- B20 NiSi in P2_13: r2SCAN minimum over directions of the phonon-limited resistivity ρ at 300 K (r2SCAN, with SOC correction if any) 35.52 micro-ohm cm
- Ti3ON in Imm2, spin-orbit: if heavy: r2SCAN minimum over directions of the phonon-limited resistivity ρ at 300 K (r2SCAN, with SOC correction if any) 29.39 micro-ohm cm, resistivity anisotropy ρ_max/ρ_min (r2SCAN, with any spin-orbit correction) 3.12, electrical resistivity due to phonon scattering at 77 K in the Ziman approximation, using r2SCAN with any correction for spin-orbit interaction 5.85 micro-ohm cm, temperature coefficient of the phonon-limited resistivity at 300 K (r2SCAN, with any spin-orbit correction) 0.406 % per K, Drude relaxation time at 300 K (r2SCAN, with any spin-orbit correction) 6.6 fs, plasma frequency ω_p (r²SCAN, with any spin-orbit correction) 3.73 eV
- Zr3ZnN in Cmcm: r2SCAN minimum over directions of the phonon-limited resistivity ρ at 300 K (r2SCAN, with SOC correction if any) 29.35 micro-ohm cm
- NiSi2 in Fm-3m: r2SCAN minimum over directions of the phonon-limited resistivity ρ at 300 K (r2SCAN, with SOC correction if any) 11.69 micro-ohm cm
- Nb2VB6 in P6/mmm: r2SCAN minimum over directions of the phonon-limited resistivity ρ at 300 K (r2SCAN, with SOC correction if any) 10.67 micro-ohm cm
- Y4AsS3 in I4/mmm: r2SCAN minimum over directions of the phonon-limited resistivity ρ at 300 K (r2SCAN, with SOC correction if any) 21.02 micro-ohm cm
- C49 TiSi2: r2SCAN minimum over directions of the phonon-limited resistivity ρ at 300 K (r2SCAN, with SOC correction if any) 13.12 micro-ohm cm
- Ti2Nb3B6 in Cmmm: r2SCAN minimum over directions of the phonon-limited resistivity ρ at 300 K (r2SCAN, with SOC correction if any) 8.08 micro-ohm cm
- Ho3Cu2Ga4 in P3m1: r2SCAN minimum over directions of the phonon-limited resistivity ρ at 300 K (r2SCAN, with SOC correction if any) 40.88 micro-ohm cm
- Y4ZrN5 in I4/m: r2SCAN minimum over directions of the phonon-limited resistivity ρ at 300 K (r2SCAN, with SOC correction if any) 22.27 micro-ohm cm
- Ba2In7Ge in P-4m2: r2SCAN minimum over directions of the phonon-limited resistivity ρ at 300 K (r2SCAN, with SOC correction if any) 22.95 micro-ohm cm
- CaScPd2 in P4/mmm: r2SCAN minimum over directions of the phonon-limited resistivity ρ at 300 K (r2SCAN, with SOC correction if any) 8.87 micro-ohm cm
- Ag6Zn7 in R-3m: r2SCAN minimum over directions of the phonon-limited resistivity ρ at 300 K (r2SCAN, with SOC correction if any) 12.30 micro-ohm cm
- Zr3C2N in P-3m1: r2SCAN minimum over directions of the phonon-limited resistivity ρ at 300 K (r2SCAN, with SOC correction if any) 10.51 micro-ohm cm
- Sc4AsSe3 in R-3m, spin-orbit: if heavy: r2SCAN minimum over directions of the phonon-limited resistivity ρ at 300 K (r2SCAN, with SOC correction if any) 38.37 micro-ohm cm, resistivity anisotropy ρ_max/ρ_min (r2SCAN, with any spin-orbit correction) 1.36, electrical resistivity due to phonon scattering at 77 K in the Ziman approximation, using r2SCAN with any correction for spin-orbit interaction 7.33 micro-ohm cm, temperature coefficient of the phonon-limited resistivity at 300 K (r2SCAN, with any spin-orbit correction) 0.355 % per K, Drude relaxation time at 300 K (r2SCAN, with any spin-orbit correction) 5.9 fs, plasma frequency ω_p (r²SCAN, with any spin-orbit correction) 4.43 eV
- CaPd2Al in P6_3/mmc: r2SCAN minimum over directions of the phonon-limited resistivity ρ at 300 K (r2SCAN, with SOC correction if any) 7.27 micro-ohm cm